Computed values

With PBE, we obtain for LiInSe2 (Pna21) a formation energy from the elements of -0.88 eV per atom. With r2SCAN+rVV10, we obtain for ScTa2O6Br (Cmcm) a formation energy from the elements of -3.02 eV per atom.